Compound  Space group  System  Functional  Remark  Result
MgO  -  complex of fluorine on the oxygen site and boron on the magnesium site, charge -1, C1 but nearly Cs symmetry, local vibrational mode: the only one, mainly a stretch of O-B  HSE06 at r2SCAN's lattice  its lab check passed, but had no case like this  harmonic wavenumber 1074 cm⁻¹
H loss from cyclo[C(CHCH2)CHCHCHCH]* to the surface, giving cyclo[C(CHCH)CHCHCHCH]* + H*, on Rh(100)  -  -  RPBE//rev-vdW-DF2  not checked against measurements  reaction energy for separately adsorbed reactants and products 0.15 eV
initially unpassivated molybdenum (100) surface with bromine adsorbed to an areal density of 10.1 atoms/nm²  -  reaction 1/2 Br2(g) → Br(surface), 0.79 nm² cell  RPBE//r2SCAN+rVV10  r2SCAN+rVV10 missed its lab check; r2SCAN+rVV10's magnetism here may be an artefact  mean reaction energy between zero coverage and this coverage -1.79 eV; mean ΔE_rxn from 7.6 nm⁻² up to this coverage -0.49 eV
the reaction Si3H8* → SiH3SiH2SiH2* + H* on Si-terminated MnP-type RhSi(011) (axes b < a < c) precovered with 4.4 PF3 per nm²  -  1.58 nm² cell  harmonic transition-state theory on rev-vdW-DF2  this method missed its lab check on clean surfaces' barriers; the saddle has no imaginary mode on a rigid slab; any barrier to entering the layer is left out  log10 of the probability of reaction per impinging gas molecule at 300 °C, provided the layer does not block it -3.2
α-quartz SiO2  P3221  Ga on Si's site next to Ga on Si's site, in its lowest form at each charge  DD-r2SCAN  not checked against measurements  minimum principal component of the elastic dipole tensor for q = 0 (positive = expansive) -9.8 eV; intermediate principal elastic dipole component, charge 0 (sign convention: positive = expansive) 10.2 eV; elastic dipole tensor, max. principal value (q = 0, > 0 for expansion) 13.7 eV
the aqueous equilibrium [Zn(H2O)6]²⁺ + C4H13N3 ⇌ [Zn(C4H13N3)(H2O)3]²⁺ + 3 H2O  -  ligand, in any protonation state: diethylenetriamine  ωB97M-V/SMD//B3LYP-D4 with 12 explicit outer waters  this method missed its lab check; the method's mean absolute error on like measurements is 2.5 log units  log10 of the complex formation constant at 25 °C 12.7; ΔG°_rxn(25 °C) -72.5 kJ/mol
shorted metal-ferroelectric-metal structure of Pca2_1 Hf0.5Zr0.5O2(001) with Ti-terminated TiN(111) as top and bottom electrodes  -  8 cation planes thick, ordered alloy, rock-salt TiN strained to fit the film, abrupt single-domain model, polarization counted from cubic fluorite, with W in place of all the outermost cations and 1 O added for each outermost cation at its top interface, polarized away from the top interface  r2SCAN+rVV10  the same calculation in HSE06 missed its lab check; the film became distorted at an interface  n-type Schottky barrier with polarisation pointing away from the interface 2.20 eV; φ_Bn at the interface where P points from the film into the electrode 0.38 eV; hole injection barrier at the electrode from which the polarization points away 2.39 eV; hole SBH at the interface on the head side of the polarization vector 4.22 eV
wurtzite AlN  P63mc  Li on Al's site, charge +1, spin 3/2, about C3v symmetry, nucleus: Al with 4 N at 1.87 to 1.90 Å, 1.9 Å from the atom with the most spin, mean of 6 alike  r2SCAN on HSE06 geometries  -  e²qQ/h of ²⁷Al 3.40 MHz; N↑ − N↓ in the atom's Voronoi cell -0.004 electrons
amorphous mixed oxide of indium, gallium and zinc in the atomic proportions 3:1:1  -  O atom (bonded to 1 In and 2 Ga at 1.83 to 2.11 Å), defect-free, quenched sample 5  HSE06 on r2SCAN geometries  such values missed their lab check; a learned potential made the glass  NQCC C_Q for ¹⁷O 4.99 MHz
Si(100)-(2×1), with one H on each dimer atom  -  band of the Hf-N stretch of N bonded to two C and Hf (mixed with the rock of CH3 bonded to C; skeletal bend at N bonded to two C and Hf; one mode per cell) at the reacting site after the step Si-H* + Hf(NEt2)4 → Si-Hf(NEt2)3* + HNEt2, 1.2 nm² cell  DFT-PBEsol  the product may have lower forms  average length of the stretching bonds 2.008 Å
manganese cluster (n = 2) on a monolayer MoS2 support  -  lowest form found, unreacted with the surface  DFT-PBEsol  the same calculation in r2SCAN+rVV10 missed its lab check; rests on an intact structure that is metastable against reacting with the surface  per-atom dissociation energy of the supported cluster into isolated adatoms 0.39 eV; binding energy of one atom to the rest of the adsorbed cluster, relative to an isolated adatom (positive if bound) 0.78 eV
a shorted capacitor of tetragonal (P4mm) KNbO3 (001) between Ru-ended RuAl(001) electrodes  -  16 cation planes thick, ending in NbO2 below and KO above, CsCl-type RuAl strained to fit the film, abrupt single-domain model, polarized away from the top interface  TASK on r2SCAN+rVV10 geometries  not checked against measurements; the electrode is strained by up to 5.8%; sensitive to the k-mesh; carriers spilled into the film in r2SCAN+rVV10, so barriers and fields reflect a pinned band edge, not the interface  internal electric field along the film normal (positive along the polarization) -2.0 MV/cm